Simulation summary

formula & symmetry & method & result \\
\hline
KAcSn2Cl8 & P-1 & r2SCAN+rVV10 & electron occupation of the 3p subshell per potassium atom 6.0; occupied K 3p band center relative to the valence band maximum -11.96 eV; electron occupation of the 6d subshell per actinium atom 1.5; electron occupation of the 5f subshell per actinium atom 0.4; occupied Ac 5f band center relative to the valence band maximum -1.96 eV; electron occupation of the 5s subshell per tin atom 1.9 \\
PdPtSb (palladium platinum antimonide) & P4/nmm & r2SCAN meta-GGA & electron occupation of the 5p subshell per antimony atom 3.2; occupied Sb 5p band center relative to the Fermi level -4.69 eV \\
intermetallic Y6RuGa2 & P-62m & r2SCAN meta-GGA & electron occupation of the 4d subshell per yttrium atom 2.0; occupied Y 4d band center relative to the Fermi level -1.41 eV; electron occupation of the 4d subshell per ruthenium atom 7.5; occupied Ru 4d band center relative to the Fermi level -1.91 eV; electron occupation of the 4s subshell per gallium atom 1.2; occupied Ga 4s band center relative to the Fermi level -6.08 eV \\
intermetallic CrRh & Pmma & r2SCAN meta-GGA & electron occupation of the 3d subshell per chromium atom 4.9; occupied Cr 3d band center relative to the Fermi level -2.24 eV; electron occupation of the 4d subshell per rhodium atom 8.3; occupied Rh 4d band center relative to the Fermi level -3.05 eV \\
KYbSiS4 & P21 & r2SCAN meta-GGA & electron occupation of the 3p subshell per sulfur atom 4.7; occupied S 3p band center relative to the valence band maximum -1.82 eV \\
Pd8Cu2Al & C2/m & r2SCAN meta-GGA & electron occupation of the 4d subshell per palladium atom 9.4; occupied Pd 4d band center relative to the Fermi level -2.66 eV; electron occupation of the 3d subshell per copper atom 9.8; occupied Cu 3d band center relative to the Fermi level -2.05 eV; electron occupation of the 3p subshell per aluminum atom 1.9; occupied Al 3p band center relative to the Fermi level -3.91 eV \\
Ca2LaTaO6 (calcium lanthanum tantalum oxide) & Pc & r2SCAN meta-GGA & electron occupation of the 2p subshell per oxygen atom 5.0; occupied O 2p band center relative to the valence band maximum -1.63 eV \\
Ti6NiP2 (titanium nickel phosphide) & P-62m & r2SCAN meta-GGA & electron occupation of the 3d subshell per titanium atom 3.0; occupied Ti 3d band center relative to the Fermi level -1.60 eV; electron occupation of the 3d subshell per nickel atom 8.7; occupied Ni 3d band center relative to the Fermi level -2.96 eV; electron occupation of the 3p subshell per phosphorus atom 3.9; occupied P 3p band center relative to the Fermi level -4.15 eV \\
Br1 O4 Pb1 Tc1 & C2/m & r2SCAN+rVV10 & electron occupation of the 2p subshell per oxygen atom 4.6; occupied O 2p band center relative to the valence band maximum -3.35 eV; electron occupation of the 4p subshell per bromine atom 5.4; occupied Br 4p band center relative to the valence band maximum -0.90 eV \\
Cu2Au3Ge & P4/mmm & r2SCAN meta-GGA & electron occupation of the 3d subshell per copper atom 9.8; occupied Cu 3d band center relative to the Fermi level -2.52 eV; electron occupation of the 5d subshell per gold atom 9.7; occupied Au 5d band center relative to the Fermi level -4.75 eV; electron occupation of the 4s subshell per germanium atom 1.8; occupied Ge 4s band center relative to the Fermi level -7.68 eV \\
Ir2ZnB2 (iridium zinc boride) & I4/mmm & r2SCAN meta-GGA & electron occupation of the 5d subshell per iridium atom 8.0; occupied Ir 5d band center relative to the Fermi level -4.37 eV; electron occupation of the 3d subshell per zinc atom 10; occupied Zn 3d band center relative to the Fermi level -7.87 eV; electron occupation of the 2p subshell per boron atom 2.4; occupied B 2p band center relative to the Fermi level -6.19 eV \\
ordered RhIn0.5Ga0.5 & P4/mmm & r2SCAN meta-GGA & electron occupation of the 4s subshell per gallium atom 1.0; occupied Ga 4s band center relative to the Fermi level -7.79 eV; electron occupation of the 4p subshell per gallium atom 2.0; occupied Ga 4p band center relative to the Fermi level -4.38 eV \\
intermetallic Zr3RuIr2 & Cmmm & r2SCAN meta-GGA & electron occupation of the 4d subshell per zirconium atom 2.9; occupied Zr 4d band center relative to the Fermi level -3.37 eV; electron occupation of the 4d subshell per ruthenium atom 7.4; occupied Ru 4d band center relative to the Fermi level -2.89 eV; electron occupation of the 5d subshell per iridium atom 8.0; occupied Ir 5d band center relative to the Fermi level -3.62 eV \\
C8H7BrN4 & Pca21 & r2SCAN+rVV10 & electron occupation of the 4p subshell per bromine atom 5.0; occupied Br 4p band center relative to the valence band maximum -2.08 eV \\
intermetallic MgW4Ir5 & P4/mmm & r2SCAN meta-GGA & electron occupation of the 5d subshell per tungsten atom 4.9; occupied W 5d band center relative to the Fermi level -3.29 eV; electron occupation of the 5d subshell per iridium atom 7.9; occupied Ir 5d band center relative to the Fermi level -3.46 eV \\
La1 N1 O1 Sr1 & Pbcm & r2SCAN meta-GGA & electron occupation of the 2p subshell per nitrogen atom 4.1; occupied N 2p band center relative to the valence band maximum -1.13 eV \\
intermetallic Ti2MoGa & P4/mmm & r2SCAN meta-GGA & electron occupation of the 4p subshell per gallium atom 2.5; occupied Ga 4p band center relative to the Fermi level -2.54 eV \\
Ti3InH (titanium indium hydride) & Pm-3m & r2SCAN meta-GGA & electron occupation of the 3d subshell per titanium atom 3.0; occupied Ti 3d band center relative to the Fermi level -1.41 eV; electron occupation of the 5s subshell per indium atom 1.2; occupied In 5s band center relative to the Fermi level -6.43 eV; electron occupation of the 5p subshell per indium atom 2.8; occupied In 5p band center relative to the Fermi level -2.51 eV \\
intermetallic Ca2Mg2Al15 & R-3m & r2SCAN meta-GGA & electron occupation of the 3p subshell per aluminum atom 2.3; occupied Al 3p band center relative to the Fermi level -3.85 eV \\
Y2GeO5 (yttrium oxyorthogermanate) & Pnma & r2SCAN meta-GGA & electron occupation of the 2p subshell per oxygen atom 5.0; occupied O 2p band center relative to the valence band maximum -2.02 eV \\
Am1 Na1 O6 Sr1 W1 & Cm & r2SCAN meta-GGA & electron occupation of the 2p subshell per oxygen atom 4.9; occupied O 2p band center relative to the valence band maximum -3.45 eV \\
Pb2VCl6 & R-3 & r2SCAN+U+rVV10 & electron occupation of the 6s subshell per lead atom 2.0; occupied Pb 6s band center relative to the valence band maximum -7.86 eV; electron occupation of the 6p subshell per lead atom 1.2; electron occupation of the 3d subshell per vanadium atom 3.7; occupied V 3d band center relative to the valence band maximum -0.95 eV; electron occupation of the 3p subshell per chlorine atom 5.5 \\
intermetallic V3Ru & Fm-3m & r2SCAN meta-GGA & electron occupation of the 3d subshell per vanadium atom 3.9; occupied V 3d band center relative to the Fermi level -1.74 eV; electron occupation of the 4d subshell per ruthenium atom 7.3; occupied Ru 4d band center relative to the Fermi level -3.36 eV \\
Am2 Cu1 O14 S2 Te2 & P-1 & r2SCAN+U & electron occupation of the 5s subshell per tellurium atom 1.4; occupied Te 5s band center relative to the valence band maximum -9.36 eV; electron occupation of the 5p subshell per tellurium atom 1.9; occupied Te 5p band center relative to the valence band maximum -5.41 eV; electron occupation of the 3p subshell per sulfur atom 1.2; occupied S 3p band center relative to the valence band maximum -7.92 eV \\
La3Y3Si4 (lanthanum yttrium silicide) & Amm2 & r2SCAN meta-GGA & electron occupation of the 5d subshell per lanthanum atom 2.4; occupied La 5d band center relative to the Fermi level -1.57 eV; electron occupation of the 4f subshell per lanthanum atom 0.1; occupied La 4f band center relative to the Fermi level -1.21 eV; electron occupation of the 4d subshell per yttrium atom 2.0; occupied Y 4d band center relative to the Fermi level -1.81 eV \\
intermetallic CaCuZn2 & R3m & r2SCAN meta-GGA & electron occupation of the 3d subshell per copper atom 9.8; occupied Cu 3d band center relative to the Fermi level -3.21 eV; electron occupation of the 3d subshell per zinc atom 10; occupied Zn 3d band center relative to the Fermi level -7.48 eV \\
BiMg2RhO6 (bismuth magnesium rhodium oxide) & R3 & r2SCAN meta-GGA & electron occupation of the 2p subshell per oxygen atom 5.1; occupied O 2p band center relative to the valence band maximum -3.53 eV \\
TlHgUBr6 (thallium mercury uranium bromide) & P-31c & r2SCAN+U & electron occupation of the 6s subshell per thallium atom 2.0; occupied Tl 6s band center relative to the valence band maximum -4.24 eV; electron occupation of the 6p subshell per thallium atom 0.7; electron occupation of the 5d subshell per mercury atom 10; occupied Hg 5d band center relative to the valence band maximum -4.29 eV; electron occupation of the 6d subshell per uranium atom 2.5 \\
NaLaIn2Cl6 (sodium lanthanum indium chloride) & R3 & r2SCAN+rVV10 & electron occupation of the 3p subshell per chlorine atom 5.5; occupied Cl 3p band center relative to the valence band maximum -2.28 eV \\
KLiSr2I6 (potassium lithium strontium iodide) & R3 & r2SCAN+rVV10 & electron occupation of the 3p subshell per potassium atom 6.0; occupied K 3p band center relative to the valence band maximum -12.40 eV; electron occupation of the 5p subshell per iodine atom 5.7; occupied I 5p band center relative to the valence band maximum -0.92 eV \\
Pt2 Sb1 Te2 & P63/mmc & r2SCAN+rVV10 & electron occupation of the 5d subshell per platinum atom 8.9; occupied Pt 5d band center relative to the Fermi level -3.96 eV; electron occupation of the 5s subshell per antimony atom 1.7; occupied Sb 5s band center relative to the Fermi level -10.07 eV; electron occupation of the 5p subshell per antimony atom 3.2; occupied Sb 5p band center relative to the Fermi level -4.43 eV \\
Cs3YTh2S6 (cesium yttrium thorium sulfide) & C2/m & r2SCAN+rVV10 & electron occupation of the 5p subshell per cesium atom 5.9; occupied Cs 5p band center relative to the Fermi level -10.52 eV; electron occupation of the 4d subshell per yttrium atom 1.9; electron occupation of the 6d subshell per thorium atom 2.5; electron occupation of the 5f subshell per thorium atom 0.5; occupied Th 5f band center relative to the Fermi level -3.70 eV \\